| crystal | space group | method | result |
|---|---|---|---|
| CaMg₅Au₂ | Immm, #71 | DFT-r2SCAN | bandwidth of hyperbolic dispersion 0.00 eV; absorptive part ε_2 of the interband dielectric function averaged from 800 to 2500 nm 38 |
| Rb₃K₂TlF₆ | C2/m, #12 | DFT-r2SCAN | atomic volume 21.0 A^3/atom |